DFT results

## the reaction cyclo[CH(SiCl)CHCHCHCH]* → (Cp)* + SiCl* on Si-terminated TiSi(210) (axes b < c < a)
RPBE//rev-vdW-DF2 results
remark: not checked against measurements
reaction energy for separately adsorbed reactants and products: -0.16 eV

## 2H-WSe$_2$ (P6$_3$/mmc, hexagonal), zirconium atom occupying a tungsten lattice site (ZrW)
r²SCAN+rVV10 with HSE06 band edges results
remark: a lower state may be missing
max. stable charge state q: 0.00 e